[r2SCAN meta-GGA] cubic perovskite SrSiO3, under uniaxial strain of -1.5% in the [110] direction: calculated VBM–CBM gap = 3.77 eV
[HSE06 hybrid DFT] LuScInF7 (space group Amm2): calculated VBM–CBM gap = 5.02 eV